Computed values

We ran r²SCAN+U+rVV10 on nickel tetrachloroaluminate in C2/c and found that its elastic constant (C46) is -3.9 GPa. We ran r²SCAN+rVV10 on Bi3SbTe2 in C2/c (remark: elastically unstable) and found that its elastic constant (C11) is 70.2 GPa, its elastic constant (C12) is 35.7 GPa, its elastic constant (C13) is 55.5 GPa, its elastic constant (C22) is 64.0 GPa, its elastic constant (C23) is 50.9 GPa and its elastic constant (C33) is 60.7 GPa. We ran r2SCAN meta-GGA on Pt5Pd6Mn in Cmmm and found that its elastic constant (C11) is 264 GPa, its elastic constant (C12) is 185 GPa, its elastic constant (C13) is 187 GPa, its elastic constant (C22) is 265 GPa, its elastic constant (C23) is 182 GPa and its elastic constant (C33) is 263 GPa. When VScAs in Pnma is calculated with r2SCAN meta-GGA, the elastic constant (C11) is 218 GPa, the elastic constant (C12) is 87.9 GPa, the elastic constant (C13) is 60.3 GPa, the elastic constant (C22) is 155 GPa, the elastic constant (C23) is 70.0 GPa and the elastic constant (C33) is 251 GPa. When ZnPt3Y4 in Pmm2 is calculated with r2SCAN meta-GGA, the elastic constant (C11) is 118 GPa, the elastic constant (C12) is 79.8 GPa, the elastic constant (C13) is 71.9 GPa, the elastic constant (C22) is 134 GPa, the elastic constant (C23) is 87.1 GPa and the elastic constant (C33) is 142 GPa. We ran r²SCAN+U on Tutton salt Rb2Ni(SeO4)2·6H2O and found that its elastic constant (C46) is 0.3 GPa. We ran r2SCAN meta-GGA on NiCoAs in Amm2 and found that its elastic constant (C11) is 195 GPa, its elastic constant (C12) is 108 GPa, its elastic constant (C13) is 121 GPa, its elastic constant (C22) is 252 GPa, its elastic constant (C23) is 140 GPa and its elastic constant (C33) is 233 GPa. We ran r²SCAN+U on Ca2VO3 in Immm and found that its elastic constant (C44) is 73.4 GPa, its elastic constant (C55) is 115 GPa and its elastic constant (C66) is 76.2 GPa. We ran r2SCAN meta-GGA on Sc6Ge2BiSe3 in C2/m and found that its elastic constant (C46) is -8.0 GPa. When Pt2Pd2IrFe2 in C2/m is calculated with r2SCAN meta-GGA, the elastic constant (C11) is 325 GPa, the elastic constant (C12) is 192 GPa, the elastic constant (C13) is 145 GPa, the elastic constant (C22) is 281 GPa, the elastic constant (C23) is 184 GPa and the elastic constant (C33) is 323 GPa. When Au3PdCa4 in Pmm2 is calculated with r2SCAN meta-GGA, the elastic constant (C44) is 28.4 GPa, the elastic constant (C55) is 19.1 GPa and the elastic constant (C66) is 28.9 GPa. When MnZn4S5 in Cm is calculated with r2SCAN meta-GGA, the elastic constant (C44) is 38.5 GPa, the elastic constant (C55) is 31.9 GPa, the elastic constant (C66) is 23.2 GPa, the elastic constant (C15) is 4.1 GPa, the elastic constant (C25) is 9.4 GPa and the elastic constant (C35) is -13.3 GPa. We ran r2SCAN meta-GGA on RhRuY4 in C2/c and found that its elastic constant (C46) is 1.1 GPa. We ran r2SCAN meta-GGA on In3Ni2Sr2 in C2/m and found that its elastic constant (C11) is 77.0 GPa, its elastic constant (C12) is 36.3 GPa, its elastic constant (C13) is 26.8 GPa, its elastic constant (C22) is 97.6 GPa, its elastic constant (C23) is 56.7 GPa and its elastic constant (C33) is 101 GPa. We ran r2SCAN meta-GGA on In2HgCu2S5 in Cm and found that its elastic constant (C46) is -5.2 GPa. When Mn2CuSnGe in Pmma is calculated with r2SCAN meta-GGA, the elastic constant (C11) is 181 GPa, the elastic constant (C12) is 33.5 GPa, the elastic constant (C13) is 38.4 GPa, the elastic constant (C22) is 174 GPa, the elastic constant (C23) is 41.8 GPa and the elastic constant (C33) is 177 GPa.